| Compound | System | Theory | Deformation energy of the substrate [eV] | Molecular deformation energy on adsorption [eV] | E_int between the deformed adsorbate and surface [eV] | Adsorption energy contribution from nonlocal vdW correlation [eV] |
|---|---|---|---|---|---|---|
| AlHMe2 adsorbed on fluorinated α-Al2O3(0001), with 15.3 bridging F per nm² | molecular adsorption, coverage 0.73 nm⁻² | r²SCAN+rVV10 | 0.03 | 0.02 | -0.44 | -0.24 |